{"formula": "t-phase Hf0.5Zr0.5O2 (space group P42/nmc) with 6.25 cation% Sr and 12.5 cation% Ta", "case": "stress-free, one quasi-random Hf13Zr13Ta4Sr2O64 cell", "xc": "r2SCAN+rVV10", "remark": "the tetragonal cell is distorted, and is tetragonal only on average", "mean Bader net atomic charge on tantalum [e]": 3.03, "mean Bader net atomic charge on hafnium [e]": 2.73, "mean Bader net atomic charge on zirconium [e]": 2.70, "mean Bader net atomic charge on strontium [e]": 1.59, "mean Bader net atomic charge on oxygen [e]": -1.34}
{"formula": "antipolar orthorhombic (Pbca) ZrO2 with Sr on 3.12% of the cation sites and Ta on 6.25% of the cation sites", "case": "stress-free, one quasi-random Zr29Ta2SrO64 cell", "xc": "r2SCAN+rVV10", "mean Bader net atomic charge on tantalum [e]": 3.04, "mean Bader net atomic charge on zirconium [e]": 2.69, "mean Bader net atomic charge on strontium [e]": 1.59, "mean Bader net atomic charge on oxygen [e]": -1.34}